Simulation summary

α-AlF3(01-12) at the pentacoordinated surface site, reaction Al* + 3 F* + 3 HI(g) → Al vacancy + AlI3(g) + 3 HF(g) at a top Al atom (originally bonded to 5 F), 1.92 nm^2 surface supercell by r2SCAN+rVV10 (remark: this method missed its lab check on which materials etch) => overall ΔE per removed atom 6.65 eV
MgF2(110), reaction Mg* + 2 F* + Al(CH3)3(g) → Mg vacancy + MgF(CH3)(g) + AlF(CH3)2(g) at a top Mg atom (originally bonded to 5 F), 1.58 nm² cell by RPBE//r2SCAN+rVV10 (remark: r2SCAN+rVV10 missed its lab check on which materials etch) => overall ΔE per removed atom 4.24 eV
GaF3 in amorphous form, reaction Ga* + 3 F* + 2 HCl(g) → Ga vacancy + GaFCl2(g) + 2 HF(g) at a top Ga atom (originally bonded to 5 F), 1.39 nm^2 surface supercell by ωB97M-V//r2SCAN+rVV10 (remark: r2SCAN+rVV10 missed its lab check on which materials etch; one site of one small amorphous model) => overall ΔE per removed atom 2.16 eV
LaF3(0001) surface, reaction La* + 3 F* + Zn(C2H5)2(g) → La vacancy + LaF2(C2H5)(g) + ZnF(C2H5)(g) at a top La atom (originally bonded to 9 F), 1.33 nm^2 surface supercell by ωB97M-V//r2SCAN+rVV10 (remark: r2SCAN+rVV10 missed its lab check on which materials etch) => overall ΔE per removed atom 8.02 eV
fluorinated monoclinic ZrO2(-111), with 18.0 F per nm², reaction Zr* + 4 F* + 3 HI(g) → Zr vacancy + ZrFI3(g) + 3 HF(g) at a top Zr atom (originally bonded to already come out onto the surface, 6.4 Å from its site, and has 6 F), in a rebuilt form of the surface, 1.33 nm² cell by ωB97M-V//r2SCAN+rVV10 (remark: r2SCAN+rVV10 missed its lab check on which materials etch; the surface has many rebuilt forms, and lower ones may exist; the surface is metastable, as it has a lower form) => overall ΔE per removed atom 3.59 eV
fluorinated rutile SnO2(110) (9.3 F/nm²), reaction Sn* + 4 F* + 3 Hhfac(g) → Sn vacancy + SnF(hfac)3(g) + 3 HF(g) at a top Sn atom (originally bonded to 5 O and 1 F), 1.29 nm^2 surface supercell by ωB97M-V//r2SCAN+rVV10 (remark: r2SCAN+rVV10 missed its lab check on which materials etch; sensitive to the slab's thickness) => overall ΔE per removed atom 5.45 eV
AlOF in amorphous form, reaction Al* + 3 F* + 2 Hacac(g) → Al vacancy + AlF(acac)2(g) + 2 HF(g) at a top Al atom (originally bonded to 4 F and 2 O), rebuilt surface, 1.39 nm² simulation cell by HSE06-D3(BJ)//r2SCAN+rVV10 (remark: r2SCAN+rVV10 missed its lab check on which materials etch; one site of one small amorphous model) => overall ΔE per removed atom 4.18 eV
bulk LaCl3 crystal in P63/m, etch reaction LaCl3(s) + 2 PMe3(g) → LaCl3(PMe3)2(g) by HSE06-D3(BJ)//r2SCAN+rVV10 (remark: only r2SCAN+rVV10 has a lab check's verdict) => overall ΔE per removed atom 1.28 eV